Simulation summary

| Compound | Symmetry | Case | Theory | Remark | Electron effective mass m* [mₑ] | measured |
|---|---|---|---|---|---|---|
| 15R-SiC | - | -0.8% strain applied along the [1-100] axis | OFR2 | - | 0.35 | unstrained SiC (15R, R3m): electron mass = 1 m_e |
| ZrSn<sub>2</sub>S<sub>4</sub>Se<sub>2</sub> | Cm, monoclinic | +0.8% strain applied along the [010] axis | HSE06+D3 | - | 0.68 | - |
| NO<sub>2</sub> | P-1, triclinic | 4.5 GPa | HSE06+D3 | - | 2.01 | - |
| CuCd<sub>2</sub>GaS<sub>4</sub> | I-42m, tetragonal | - | DFT-HSE06 | - | 0.18 | - |
| Mg4ZnTe5 | R3m | - | DFT-r2SCAN | - | 0.19 | - |
| ZnAl<sub>4</sub>As<sub>4</sub>Te | R3m, rhombohedral | - | SG4 | - | 0.33 | - |
| MgZn<sub>7</sub>O<sub>8</sub> | Cm, monoclinic | (100)-plane biaxial strain: +1.6% | vdW-DF-C09 | - | 0.18 | - |
| GaAl4N5 | I4/m | -1.5% uniaxial strain along [100] | mTASK | doubtful | 0.58 | - |
| Mg<sub>2</sub>TiO<sub>4</sub> | I-42d, tetragonal | - | DFT-PBEsol | - | 0.53 | - |
| PbSnTe<sub>2</sub> | P-1, triclinic | - | r2SCAN+rVV10 | - | 0.19 | - |
| Ag2SiS3 | P21/c | - | DFT-r2SCAN | - | 0.27 | - |
| MgCl2 | - | sheet, +0.5% biaxial strain in its plane | HSE12s | - | 0.40 | - |
| Zn<sub>6</sub>Hg<sub>2</sub>S<sub>6</sub>TeSe | Imm2, orthorhombic | (001)-plane biaxial strain: +0.8% | DFT-r2SCAN | - | 0.13 | - |
| Mg2PbF6 | P-31m | - | GLLB-SC | doubtful | 1.11 | - |
| Al<sub>3</sub>Se<sub>2</sub>S | P3m1, trigonal | - | SG4 | - | 0.52 | - |
| BaZrO<sub>3</sub> | I4/mcm, tetragonal | - | optPBE-vdW | - | 0.54 | - |
| CaCu<sub>2</sub>Se<sub>2</sub> | P-3m1, trigonal | lattice fixed to that of CaCu<sub>2</sub>S<sub>2</sub> | LDA+U | - | 0.14 | - |
| C<sub>2</sub>H<sub>6</sub>Mg | P2<sub>1</sub>/c, monoclinic | - | rVV10 | - | 0.50 | - |
| C<sub>10</sub>H<sub>8</sub>N<sub>2</sub> | P2<sub>1</sub>/c, monoclinic | +1% strain applied along the [001] axis | r2SCAN+D3(BJ) | - | 4.25 | - |
| BeCdHgS<sub>3</sub> | Cm, monoclinic | - | TASK | - | 0.25 | - |
| BaSnF6 | Fm-3m | +0.8% biaxial strain in the (111) plane | DFT (LDA) | - | 0.72 | - |
| Pb2MgSe3 | Immm | +3% biaxial strain in the (001) plane | DFT-r2SCAN | doubtful | 0.21 | - |
| Li<sub>2</sub>Tl<sub>2</sub>SiS<sub>6</sub> | Cc, monoclinic | - | DFT-r2SCAN | - | 0.37 | - |
| Ag2CdZn3Ga2S8 | P1 | - | DFT (LDA) | - | 0.14 | - |
| C<sub>6</sub>H<sub>12</sub>N<sub>2</sub>PdS<sub>4</sub> | P-1, triclinic | 1.5 GPa | EV93 | doubtful | 1.67 | - |
| Ca<sub>2</sub>AgBiS<sub>4</sub> | P2/m, monoclinic | - | DFT-r2SCAN | doubtful | 0.35 | - |
| GaBN2 | P-4m2 | +2% uniaxial strain along [110] | vdW-DF2 | doubtful: the result may have an error that comes from the set-up or the analysis | 0.49 | - |
| KInBr<sub>3</sub> | R3, rhombohedral | - | DFT-HSE06 | - | 0.51 | - |
| CrGaB<sub>2</sub>O<sub>6</sub> | R-3, rhombohedral | +0.75% strain applied along the [0001] axis | AK13 | doubtful | 4.61 | - |
| Ag3AsS4 | Pmn21 | +6.75% shear strain between [100] and [010] | DFT-PBEsol | - | 0.08 | - |
| MgCd<sub>3</sub>SSe<sub>3</sub> | P3m1, trigonal | (0001)-plane biaxial strain: -4.5% | DFT-r2SCAN | - | 0.15 | - |
| MgSe | R-3m | - | r2SCAN+D3(BJ) | - | 0.26 | - |